First-principles data

A sheet of WNbS3Se was studied in DFT (LDA) (remark: doubtful), where its WF equals 6.08 eV.
Within DFT-PBE, a 2D form of MoReS2Se2 is found to have a WF of 4.33 eV.
Within r²SCAN+SOC, a 2D form of MoReS4 (+1.5% equibiaxial in-plane strain) is found to have a WF of 4.59 eV.
A sheet of HfTiSe2Te2 was studied in DFT-PBEsol, where its WF equals 5.06 eV.
Within DFT-PBEsol, a 2D form of ZrPtSe3Te (-2% equibiaxial in-plane strain) (remark: doubtful) is found to have a WF of 4.49 eV.
A sheet of ZrMoSe4 (+2% uniaxial strain in its plane, at right angles to a shortest lattice vector) was studied in revPBE, where its WF equals 5.49 eV.
A 2D form of MoSnSe4 was studied in DFT-PBE, where its WF equals 5.19 eV.
A 2D form of HfZrSn2Se8 was studied in DFT (LDA), where its WF equals 6.00 eV.
A 2D form of NiPd5Br2 was studied in DFT (r2SCAN) (remark: doubtful), where its WF equals 5.25 eV.
Within DFT-PBEsol, a 2D form of vanadium(III) oxide bromide (VOBr) is found to have a WF of 4.93 eV.
Within DFT-PBE, a sheet of SnZrSe2Te2 is found to have a WF of 5.52 eV.
A 2D form of NbWS2Se2 was studied in r²SCAN+rVV10, where its WF equals 5.82 eV.
Within r²SCAN+rVV10, a sheet of TaSn3Se8 is found to have a WF of 5.67 eV.
Within DFT-PBEsol, a 2D form of ZrNbSe2Te2 (remark: doubtful) is found to have a WF of 4.62 eV.
Within DFT-PBEsol, a sheet of HfSnSe2Te2 is found to have a WF of 5.53 eV.
A 2D form of HfTaSe2Te2 was studied in DFT-PBEsol (remark: doubtful), where its WF equals 4.72 eV.
A 2D form of NbPtS4 was studied in vdW-DF-C09, where its WF equals 5.23 eV.
Within DFT-PBEsol, a sheet of Ge2WCrTe6 (+1.2% biaxial strain in its plane) (remark: doubtful) is found to have a WF of 4.75 eV.
A 2D form of titanium(IV) selenide (TiSe2) (-1% equibiaxial in-plane strain) was studied in DFT (r2SCAN) (remark: doubtful), where its WF equals 5.42 eV.
Within RPBE, a 2D form of HfZrSe3Te (-0.5% equibiaxial in-plane strain) (remark: doubtful) is found to have a WF of 4.78 eV.
Within DFT (r2SCAN), a 2D form of Nb2MoReSeS7 (+1.5% equibiaxial in-plane strain) (remark: doubtful) is found to have a WF of 5.61 eV.
A 2D form of tantalum(IV) telluride (TaTe2) was studied in WC (remark: doubtful), where its WF equals 4.47 eV.
Within DFT-PBEsol, a 2D form of W3Se4 is found to have a WF of 4.51 eV.
Within DFT-PBEsol, a 2D form of CuSnO2 (+0.75% equibiaxial in-plane strain) (remark: doubtful) is found to have a WF of 5.26 eV.